Formula & Symmetry & System & Method & Volume [Å³ per atom] \\
\hline
ClNSn & P3m1 & under uniaxial strain of -3% in the [1-100] direction & PBE+D3 & 19 \\